First-principles data

CsCl-type NiAl Σ3 (111)[1-10] symmetric tilt boundary with Sn replacing Al, number of solute atoms per unit GB area = 1.76 nm⁻²; LAK + Landauer transport (remark: the same calculation in r2SCAN missed its lab check on pure metals' clean boundaries; may not be converged); specific resistance added to the clean boundary's 0.002 fΩ m²; specific resistance 0.720 fΩ m²; mean electron reflection probability 43.7 %; Landauer conductance per area 0.6073 ×10¹⁵ S/m²
tungsten substituting for Al at the (211) twin boundary in θ-CuAl2, number of solute atoms per unit GB area = 2.71 nm⁻²; PBEsol + Landauer transport (remark: the same calculation in r2SCAN missed its lab check on pure metals' clean boundaries; may include another fault beside the boundary; may not be converged); specific resistance added to the clean boundary's 0.327 fΩ m²; specific resistance 1.19 fΩ m²; mean electron reflection probability 54.1 %; Landauer conductance per area 0.4532 ×10¹⁵ S/m²
F impurity at the bcc W Σ9 (114)[1-10] symmetric tilt GB, interstitial dopant, areal concentration 1.17×10¹⁸ m⁻²; r²SCAN + Landauer transport (remark: this method missed its lab check on pure metals' clean boundaries; may not be converged); specific resistance added to the clean boundary's 0.12 fΩ m²; specific resistance 1.44 fΩ m²; mean electron reflection probability 55.7 %; Landauer conductance per area 0.3855 ×10¹⁵ S/m²
Ru on the Si site at the Σ5 (310)[001] symmetric tilt GB in CaF₂-type CoSi2, number of solute atoms per unit GB area = 1.12 nm⁻²; LAK + Landauer transport (remark: the same calculation in r2SCAN missed its lab check on pure metals' clean boundaries; a lower structure may exist; may not be converged); specific resistance added to the clean boundary's 0.39 fΩ m²; specific resistance 2.86 fΩ m²; mean electron reflection probability 69.2 %; Landauer conductance per area 0.2419 ×10¹⁵ S/m²
O at the Σ3 (112)[1-10] symmetric tilt grain boundary in fcc Ir, interstitial, 1.38 solute atoms per nm²; PBEsol + spin-orbit coupling + Landauer transport (remark: the same calculation in r2SCAN missed its lab check on pure metals' clean boundaries; may not be converged); specific resistance added to the clean boundary's -0.017 fΩ m²; specific resistance 0.584 fΩ m²; mean electron reflection probability 52.6 %; Landauer conductance per area 0.9005 ×10¹⁵ S/m²
Ni-decorated Σ3(112)/[1-10] STGB in fcc-Al, interstitial dopant, areal concentration 2.56×10¹⁸ m⁻²; r²SCAN + Landauer transport (remark: this method missed its lab check on pure metals' clean boundaries; the solute changed the boundary's structure; may not be converged); specific resistance added to the clean boundary's 0.142 fΩ m²; specific resistance 0.480 fΩ m²; mean electron reflection probability 40.5 %; Landauer conductance per area 0.8428 ×10¹⁵ S/m²
W at the Σ27 (115)[1-10] symmetric tilt grain boundary in fcc Cu, substituting for Cu, 3.01 solute atoms per nm²; r²SCAN + Landauer transport (remark: this method missed its lab check on pure metals' clean boundaries; may depend on the cell's size; may not be converged); specific resistance added to the clean boundary's 0.41 fΩ m²; specific resistance 0.531 fΩ m²; mean electron reflection probability 37.5 %; Landauer conductance per area 0.7060 ×10¹⁵ S/m²
RuAl bicrystal (CsCl structure type) with Ru atoms replaced by P at its Σ9 (221)[1-10] symmetric tilt boundary, number of solute atoms per unit GB area = 3.75 nm⁻²; PBEsol + Landauer transport (remark: the same calculation in r2SCAN missed its lab check on pure metals' clean boundaries; the solute changed the boundary's structure; may not be converged); specific resistance added to the clean boundary's 0.537 fΩ m²; specific resistance 1.36 fΩ m²; mean electron reflection probability 65.1 %; Landauer conductance per area 0.4805 ×10¹⁵ S/m²